Calculations on the Ga_{Al}[0] defect in tetragonal ordered Ga0.8Al0.2As (space group I-4m2, tetragonal) (vs. pure elements, 50 atoms/cell) with GGA-PBEsol yield a defect formation energy of 0.2 eV.